{"compound": "La₃PtIn₅", "space_group": "P-62m, No. 189", "system": "pair: In Pt", "method": "PET-MAD, in a cluster expansion on structures that the potential relaxed and DFT didn't", "remark": "not scaled to DFT", "E_ord (MLIP-CE, scaled to DFT) [meV per atom]": 77}